compound; symmetry; system; functional; result
ordered AlP0.5As0.5; #115; -; PET-OMAD-S (machine-learned potential); average volume per atom 21.6 Å³/atom
ordered PtGe0.5Si0.5; #31; -1.5% biaxial strain in the (010) plane; PET-MAD-S 1.6 (machine-learned potential); average volume per atom 15.6 Å³/atom
W2MoS3Se3; Cm; +1.6% biaxial strain in the (001) plane; PBE+D3(BJ); "distance from Se to its farthest first-shell neighbor 2.537 angstrom; out-of-plane strain ε⊥ for the (001) orientation -0.431 %"
Co3Pd; #164; -1.5% uniaxial strain along [0001]; DFT-PBEsol; "maximum local spin moment 1.919 Bohr magnetons; E_strained − E_unstrained 2.863 meV per atom; tension-positive uniaxial stress -5.138 GPa"
Ta3Fe3C; Fd-3m; -; DFT-PBE; average volume per atom 13.2 Å³/atom
Cs2AuPBr6; #123; -; DFT-PBEsol; "c44 8.97 GPa; polycrystalline Poisson's ratio ν (Hill average) 0.298; isotropic aggregate VP 2.999 km/s; polycrystalline transverse sound velocity 1.609 km/s; Debye temperature from elastic constants 171.3 K"
Cd6SSe5; #156; +2.25% shear strain between [0001] and [11-20]; PBE+D4; "E_strained − E_unstrained 0.521 meV per atom; shear stress 0.259 GPa"
copper aluminum dioxide; #99; on the lattice of CuGaO2; DFT (LDA); "density of electronic states g(E) within roughly 0.2 eV on either side of the Fermi level 0.312 states/eV per atom; mean carrier speed at the Fermi energy 5.048 10⁵ m/s"